Computed values

| crystal | space group | method | result | experiment |
|---|---|---|---|---|
| WRe2B | Cmcm | r²SCAN | net magnetic moment 0.00 μB per atom | - |
| ferroelectric KH2AsO4 | - | r²SCAN+rVV10 | formation energy -1.51 eV per atom | KH2AsO4 (I-42d): formation enthalpy -1180.7 kJ/mol (298 K) |
| BiSbBr2 | C2/m, #12 | r²SCAN+rVV10 | formation energy -0.52 eV per atom | - |
| TlLu2CuTe4 | R3m, #160 | r²SCAN+rVV10 | density 7.84 g/cm³; energy above competing phases 25 meV/atom; cohesive energy 4.26 eV/atom | - |
| ZnCN2 | R3m, #160 | r²SCAN | mean electron effective mass 0.56 electron masses | - |
| KBa2Ge2Cl | Cmmm, #65 | GGA-PBEsol | resistivity at 300 K of a square wire 8 nm wide 62.7 μΩ cm | - |
| Pb2OTe2F | P-4m2, #115 | a learned potential, on a structure that the potential relaxed and DFT didn't | volume by a learned potential, on a structure that it relaxed and DFT didn't 24.92 Å³ per atom; formation energy by a learned potential, on a structure that it relaxed and DFT didn't -0.902 eV per atom; energy above rivals by a learned potential, on a structure that it relaxed and DFT didn't 155 meV per atom | - |
| RbSmTe2 | R-3m, #166 | r²SCAN+rVV10 | volume 38.2 Å³ per atom | - |
| Li2O2 | Pnma, #62 | r²SCAN | static dielectric constant 8.5 | - |
| Li2AgIn | F-43m | isotropic Eliashberg theory in r²SCAN | superconducting temperature by isotropic Eliashberg theory in r2SCAN 0.2 K | - |
| Ca2Pd | Fm-3m, #225 | GGA-PBEsol | logarithmic mean energy of the phonons that couple 9.5 meV; product of λ and the phonons' mean square energy 21 meV² | - |
| VReO6 | P4mm | r²SCAN | volume 13.6 Å³ per atom | - |
| CsNbN2 | I-42d, #122 | DD-r²SCANH with spin-orbit coupling | calculated band gap 2.95 eV | - |
| K2MgSnSe4 | I-42m, #121 | r²SCAN+rVV10 | density 4.05 g/cm³; energy above competing phases -28 meV/atom; cohesive energy 3.41 eV/atom | - |
| Tl2SrO2 | R-3m, #166 | optB86b-vdW | net magnetic moment 0.00 μB per atom | - |
| Ag2IrCl6 | R-3 | r²SCAN, for the best-conducting or the mean polarisation | energy of the lowest plasmon for the best-conducting or the mean polarisation 1.08 eV | - |
| Li4CdSb2 | Pmn21 | r²SCAN+rVV10 | volume 20.4 Å³ per atom | - |
| LiMgVO4 | I212121, #24 | r²SCAN | formation energy -2.69 eV per atom | - |
| CaYH4 | P4/mmm, #123 | PBEsol with the coupling to phonons | Sommerfeld coefficient γ 4.31 mJ/(mol K²) | - |
| WMo2Se4S2 | P3m1, #156 | HSE | calculated least direct gap 1.34 eV | - |
| ScTiTaO6 | C2/m | r²SCAN | static dielectric constant 52.1 | - |
| SrBeSiO4 | R3, #146 | r²SCAN | formation energy -3.17 eV per atom | - |
| Na5Ir2(HF2)F10 | P-1, #2 | r²SCAN | density 4.70 g/cm³; energy above competing phases 82 meV/atom; cohesive energy 3.90 eV/atom | - |
| ZrNbSi | I4/mmm, #139 | r²SCAN | bulk modulus 156 GPa | - |